Simulation summary

IrMgPtTi [I-4m2], (100) face, 10.3-Å-thick slab
functional: rMS-RPBEl
density of states within about 0.2 eV of the Fermi level: 0.722 states/eV per atom

SrZn$_{2}$ [P6/mmm], (10-11) face, 14.2-Å-thick slab
functional: DFT (r2SCAN)
density of states within about 0.2 eV of the Fermi level: 0.800 states/eV per atom